Computed values

formula, space group, case, measured, theory, remark, work function Φ [eV]
CuInSn, -, "(101) film, about 11 Å thick ({111} on the underlying cubic axes), with Bi for the outermost In", -, DFT (PBEsol), -, 4.12
Hf6In2N, P-3m1, "(0001) surface, 20.4 Å film", -, r2SCAN+SOC, -, 4.29
AlZn₃Sc₄, #166, "(112̄0) face, 9.4 Å thick film", -, DFT (PBEsol), -, 3.87
PtSc₆Se₂, #189, "(101̄0) face, 6.5 Å thick film", -, optB88-vdW, -, 3.25
cobalt, #191, "(0001) face, 6.4 Å thick film", "Co (P63/mmc): work function = 5.2 eV (single crystal, (0001) face, angle-resolved photoemission)", HSE06 hybrid DFT, "doubtful: the run may have ended in a false, metastable or unconverged electronic or spin state", 4.78
RhLaGe, #12, "(110) face, 8.2 Å thick film", -, r2SCAN+SOC, -, 4.05
MnAl4, -, "(110) film, about 9 Å thick ({210} on the underlying cubic axes), with Tl for the outermost Al", -, r2SCAN meta-GGA, doubtful, 4.02
AlZn₂Pd₆La₃, -, "(101̄0) slab, thickness: approx. 10 Å, indexing: ordered cell, substitution: Y for outermost La", -, DFT (PBEsol), "doubtful: the cells may differ in a second way, such as a distortion that only some of them made, so their differences needn't come from the stated change", 4.18
Al₂NbZr₃C₂, #156, "(112̄0) face, 4.8 Å thick film", -, HSE06 hybrid DFT, -, 3.52
VNbTa₂N₄, #187, "(112̄0) face, 4.3 Å thick film", -, r2SCAN+rVV10, -, 4.06
GaZn₈Ag₂, #12, "(001) face, 19.0 Å thick film", -, r2SCAN meta-GGA, -, 4.18
TiZrSiGe, #6, "(010) face, 5.5 Å thick film", -, DFT (PBEsol), -, 3.92
Y6C2NTe3, C2/m, "(010) surface, 11.3 Å film", -, DFT (PBEsol), -, 3.30
CuAu₂Ta, -, "(110) slab, ca. 8 Å thick, outermost gold exchanged for palladium", -, r2SCAN meta-GGA, -, 4.42
AlHf₂B₆, -, "(101̄0) slab, thickness ≈ 9 Å, indexed as {11-20} in the underlying hexagonal cell, Nb substituted for the outermost Hf", -, r2SCAN meta-GGA, -, 4.83
Pd3InSn2, Cmcm, "(100) surface, 12.2 Å film", -, DFT (PBEsol), -, 4.55